Computed values

- (2×2)-O/Ru(0001) with 1/4 ML of O at hcp sites, reaction Ru(EtCp)2 → C14H17Ru* + H* (by C-H scission, on the surface's metal atoms; Ru(EtCp)2 = bis(ethylcyclopentadienyl)ruthenium) at a full inhibitor layer of aniline (bound by aniline → C6H6N* + ½ H2; 4.0 per nm²), less one molecule per cell,, lateral cell area: 1.76 nm²: r²SCAN+rVV10 Bader charge of the reacting Ru atom at the transition state 0.14 e, Bader charge of the reacting C atom at the transition state -0.28 e, Bader charge of the reacting H atom at the transition state -0.03 e